Calculated properties

Compound	Symmetry	System	Theory	Remark	Calculated band gap [eV]
V5Ga3	I-4m2	(100) surface, 3.6 Å film	HSE06	-	0.00
Mo1 Ta3	No. 129	-	HSE12s	-	0.00
NiInSn	F-43m	-	PBEsol	-	0.00
(1 1 0)-oriented CsCl-type AlY surface	-	15.1 Å film	PBEsol	-	0.00
(1 1 0)-oriented Hf1 Pd2 Sr1 surface	No. 123	4.8 Å film	PBEsol	-	0.00
β-TcCl3	-	nanosheet, 2 layers	HSE06+D3(BJ)	doubtful	0.87
HfZrS2Te2	P2/m	sheet, 1 layer	HSEsol	-	0.00
(0 1 0)-oriented C2 Hf2 Ti1 surface	No. 12	9.2 Å film	HSE06	-	0.00
(1 1 0)-oriented O4 Sc4 Se4 Ti1 surface	No. 12	10.1 Å film	HSEsol	-	1.32
Br6 Cs2 Na1 Ti1	-	film with its surfaces parallel to the (110) planes, about 8 Å thick, with Cl for the outermost Br	r2SCAN	-	0.96
Hf2Fe2IrRhIn2	P-4m2	-	HSE06	doubtful	0.51
NbPo2H	R3m	sheet, 2 layers	HSE06+D3	-	1.26